Calculated properties

With r²SCAN+rVV10, we obtain for a free-standing (100) film of 8 cation layers cut from tetragonal (P42/nmc) Hf0.5Zr0.5O2 (indexed on a 3.6 × 3.6 × 5.2 Å cell, Hf and Zr in alternate planes, with 1 H2O taken up on each face per 37 Å² cell) (remark: not checked against measurements; the bare film is only metastable; it may have no barrier to the lower form; sensitive to the arrangement of H; only metastable) an IP − IP_bare (each from the bulk valence band edge and averaged over both faces) of -0.44 eV.
Calculations on Ca on Ga's site with added H near the interface of Si3N4 on the polar faces of GaN (distance from interface 1 3.0 Å, within GaN, (0001) Ga-face in contact with Si₃N₄) with r²SCAN (remark: one site in one model; shallow levels aren't counted; its depth differs with its charge) yield a thermodynamically stable charge state for all Fermi levels in the GaN gap of 0.00 e.
With RPBE, we obtain for threefold-coordinated Ge atom bonded to two Ge and one O, close to the HfO₂/Ge(001) interface (0.4 Å into the Ge from interface 2, the lower (001) face of Ge against HfO2, total charge 0, reaction: Ge-H + H2O → Ge-OH + H2) (remark: one path at one site in one model; an end point may not be fully relaxed; may include a change elsewhere in the stack; the climb out of an intermediate well exceeds this barrier; more than one step, with one saddle converged; no saddle lies above both ends; not checked against measurements) a reverse barrier of 0.42 eV.
With RPBE//r²SCAN+rVV10, we obtain for the reaction Zr(OiPr)3* + F* → ZrF(OiPr)3(g) at the added Zr atom (originally bonded to 6 F) on β-ZrF4(100) with one added ZrF4 unit (1.54 nm² cell) (remark: not checked against measurements) an energy cost of releasing the etch product from the surface into the gas phase of -0.35 eV.
With PBEsol on HSE06 geometries, we obtain for Si on In's site next to a vacancy of In in zinc-blende InP in F-43m (charge -1, spin 1/2, about C1 symmetry, nucleus: P with 3 In at 2.51 to 2.53 Å, 3.95 Å from the atom with the most spin) a site spin magnetisation (Voronoi-cell integration) of 0.048 electrons.
With r²SCAN+rVV10, we obtain for polar orthorhombic (Pca21) ZrO₂ with Y on 3.12% of the cation sites and Cl on 1.56% of the anion sites (0 GPa, Zr₃₁YO₆₃Cl quasirandom supercell, single configuration, single domain, 1-axis on the long axis, 3-axis on the polarization vector as defined from cubic fluorite) (remark: not checked against measurements) an elastic stiffness C44 of 85 GPa, an elastic stiffness C55 of 86 GPa and an elastic stiffness C66 of 120 GPa.
Calculations on an N atom (bonded to 2 C and Si) of intact adsorbed SiH(NMe2)3 on bare β-Si₃N₄ (0001) surface (surface coverage 0.67 nm⁻²) with r²SCAN ΔSCF on r²SCAN+rVV10 geometries (remark: its lab check passed, but had no case like this; the surface is metastable, as it has a lower form; at best metastable, as a reacted form is lower) yield a N 1s binding energy (referenced to the vacuum level of the adsorbate-free surface, calibrated to one measured line) of 404.77 eV, a N 1s relative binding energy (substrate line set to zero) of 2.14 eV, an initial-state contribution to the N 1s core-level shift relative to the substrate peak of 1.38 eV and a N 1s final-state shift vs. the substrate line of 0.76 eV.
Calculations on gaseous Cu(C2H4) (name: (ethylene)copper) with binary-encounter-Bethe (BEB) theory on G0W0 levels//ωB97X-D3(BJ) (remark: not checked against measurements) yield a total electron-impact ionization cross section Q_ion(8 eV) of 0.614 Å², a total electron-impact ionization cross section Q_ion(10 eV) of 1.33 Å², a total electron-impact ionization cross section Q_ion(12 eV) of 2.10 Å², a total electron-impact ionization cross section Q_ion(15 eV) of 3.30 Å², a total electron-impact ionization cross section Q_ion(20 eV) of 5.25 Å² and a total electron-impact ionization cross section Q_ion(30 eV) of 7.97 Å².
With DD-PBE0 on HSE06 geometries, we obtain for the Feᵢ–Au_{Si} center in silicon-I (charge state +1, S = 1, approximately Cs symmetry) (remark: may be spin-contaminated) a spin population summed over all Au atoms of -0.12 electrons, a spin population summed over all Fe atoms of 2.44 electrons and a spin population summed over all Si atoms of -0.32 electrons.
With r²SCAN, we obtain for V_Ga near the interface of Si₃N₄ on the polar faces of Al₀.₂₅Ga₀.₇₅N (5.8 Å into the Al0.25Ga0.75N from interface 1, the metal face, (0001), of Al0.25Ga0.75N against Si3N4, at a site bonded to 4 N, Fermi level at the VBM of Al0.25Ga0.75N, against α-Ga) (remark: one site in one model; a broken-symmetry spin state; not checked against measurements) an E_f (q = +1) of 8.07 eV.
Calculations on gaseous TiF2Cl (name: chlorodifluorotitanium) with binary-encounter-Bethe (BEB) theory on Hartree-Fock orbitals with an ωB97M-V threshold (remark: not checked against measurements) yield a total electron-impact ionization cross section Q_ion(10 eV) of 0.0110 Å², a total electron-impact ionization cross section Q_ion(12 eV) of 0.0977 Å², a total electron-impact ionization cross section Q_ion(15 eV) of 0.568 Å², a total electron-impact ionization cross section Q_ion(20 eV) of 1.95 Å², a total electron-impact ionization cross section Q_ion(30 eV) of 4.38 Å² and a total electron-impact ionization cross section Q_ion(50 eV) of 6.66 Å².
Calculations on the reaction of H₃PO₄(aq) with the silicon nitride model cage Si₄(NH)₆ that breaks the Si–N bond of Si(OH)-NH at one corner (remaining corners terminated with H) (3 extra explicit H2O, [etchant] = 1 M, associative pathway) with LC-ωPBE-D3(BJ)/SMD//B3LYP-D4 (remark: this method missed its lab check) yield a free energy of intermediate 1 (adduct) at 25 °C with respect to the separated reactants of -37.6 kJ mol⁻¹, a Gibbs free energy of the second intermediate (adduct) relative to the separated reactants at 25 °C of -41.2 kJ mol⁻¹, a Gibbs free energy of the second transition state (H transfer) relative to the separated reactants at 25 °C of -42.0 kJ mol⁻¹ and a ΔG(INT3, adduct) vs. separated reactants at 25 °C of -46.6 kJ mol⁻¹.
With HSE06 (partly with r²SCAN force constants) + T-matrix and Boltzmann transport, we obtain for a Mg_{Zn} center in sphalerite zinc telluride (charge state q = 0) (remark: the same calculation in r2SCAN missed its lab check; the change in the bonds probably reaches beyond the atoms calculated) a κ_lat(300 K) at a defect concentration of 1×10¹⁷ cm⁻³ of 17.9 W/m·K, a lattice component of the thermal conductivity at 300 K with 1 × 10¹⁸ defects per cm³ of 17.9 W/m·K, a lattice thermal conductivity (LTC) with 1 × 10^19 defects/cm^3 at T = 300 K of 17.7 W/m·K, a phononic thermal conductivity at 300 K with 1 × 10²⁰ defects per cubic centimeter of 16.1 W/m·K and a κ_lat(300 K) at a defect concentration of 1×10²¹ cm⁻³ of 9.72 W/m·K.
With r²SCAN on HSE06 geometries, we obtain for an Ag_{C} center in diamond (carbon) (charge +1, spin 1, about C3v symmetry, nucleus: Ag with 12 C at 1.89 to 2.59 Å, part of the defect, 1.89 Å from the atom with the most spin) a site spin magnetisation (Voronoi-cell integration) of 0.300 electrons.
With rev-vdW-DF2//r²SCAN+rVV10, we obtain for the reaction O-AlH2(NMe3)* + H2O → O-AlH(OH)(NMe3)* + H2 (co-reactant's ligand exchange; following O-H* + AlH3(NMe3) → O-AlH2(NMe3)* + H2; the grafted Al is bonded to one O of the surface) on (101)-oriented alpha-cristobalite SiO₂ with a silanol number of 4.9 OH/nm2 (all single silanols) (in-plane supercell area of 1.63 nm²) (remark: r2SCAN+rVV10 missed its lab check on barriers; a higher saddle may lie on the way) a barrier height ΔE‡ referenced to the adsorbed reactant state of 0.53 eV, a transition state energy ETS referenced to the non-interacting reactants of -0.21 eV and a reverse energy barrier from the product state before desorption of 1.35 eV.
With ωB97X-D3(BJ), we obtain for the gas-phase abstraction pathway from TiF₄ + GeH₃ to TiF₃ + GeH₃F a bond length r(Ti–F) (reactant 1, reacting bond) of 1.74 Å, a Mayer bond order of the reacting Ti-F bond in the first reactant of 0.98 and a Ti Hirshfeld charge (first reactant) of 0.84 e.
With PBEsol ΔSCF on r²SCAN+rVV10 geometries, we obtain for a C atom (bonded to 3 H and C; one of 2 alike) of intact adsorbed ZnEt2 on pristine monoclinic ZrO₂(1̄11) (surface coverage 0.75 nm⁻²) (remark: its lab check passed, but had no case like this) a C 1s binding energy (referenced to the vacuum level of the adsorbate-free surface, calibrated to one measured line) of 289.68 eV.
Calculations on interstitial Mn in NbSi2 in P6222 with r²SCAN (remark: not checked against measurements) yield an E_sol(Mn) vs. bulk Mn of 2.18 eV.
Calculations on adsorbed RuO₄ on fluorinated bixbyite-phase Y₂O₃(111) with a bridging F density of 3.1 nm⁻² (adsorbed without dissociation, 0.52/nm²) with r²SCAN+rVV10 yield a net QTAIM charge of the adsorbate of -0.32 e and a VL shift upon adsorption of 0.27 eV.
Calculations on an In atom (bonded to 6 O; 2.49 Å from the defect) at an O vacancy holding one H (charge -1; as H on metal; the missing O was bonded to 3 In and 1 Zn; nearest metals In at 1.9 Å, In at 2.1 Å, In at 2.6 Å, Zn at 2.7 Å and In at 2.9 Å) in In-Zn-O in the amorphous phase (In:Zn at. ratio 2:1) with LAK on r²SCAN geometries (remark: such values missed their lab check, which had only other elements; a learned potential made the glass; it may ionize in a larger cell; metals trap two of the electrons, and in HSE06 such forms are almost never as stable as charge +1) yield a ¹¹⁵In C_Q of -199 MHz.
Calculations on initially bare GaAs(110), after adsorbing 0.7 HCl per nm² (1.35 nm² cell) with HSE06//r²SCAN+rVV10 (remark: r2SCAN+rVV10 missed its lab check on level shifts) yield a ΔE_vac vs. the unmodified surface (referenced to the potential deep in the slab) of 0.25 eV.
Calculations on the N_{O}–Cl_{O} center in cubic Cu₂O (cuprous oxide) in No. 224 (ground-state structure at each charge state q) with HSEsol (remark: not checked against measurements) yield a (+1/0) defect level above the top of the valence band of 0.11 eV, a pressure coefficient of the energy separation from the VBM up to the (+1/0) level of -1 meV/GPa and a ∂(E_CBM − ε(+1/0))/∂P of 24 meV/GPa.
With harmonic transition-state theory on r²SCAN+rVV10//rev-vdW-DF2, we obtain for the reaction CuI* + H* → Cu* + HI* on Al-terminated θ-CuAl2(001) precovered with 19.2 H per nm² (in-plane cell area 1.46 nm²) (remark: the same calculation in rev-vdW-DF2 missed its lab check on clean surfaces' barriers; the layer rearranges into a higher form than its reference, and a lower one may exist; the path's real top is probably higher; only an estimate, as no saddle converged) a log10 of the forward rate constant in site⁻¹ s⁻¹ at 200 °C and unit coverages of -9.0, a log10 of the forward rate constant in site⁻¹ s⁻¹ at 300 °C and unit coverages of -5.3 and a log10 of the forward rate constant in site⁻¹ s⁻¹ at 400 °C and unit coverages of -2.6.
Calculations on Cl elimination from adsorbed SiCl₄ to adsorbed SiCl₃ on Si-terminated NiSi₂(111) already carrying 5.2 Cl/nm² (in-plane cell area 1.15 nm²) with harmonic transition-state theory on RPBE//rev-vdW-DF2 yield a common logarithm of the rate constant of the back reaction in s⁻¹ per site, at 300 °C and unit coverages of 1.2 and a log10 γ (reaction probability per gas-phase collision with the surface, no blocking by the layer, 300 °C) of -20.3.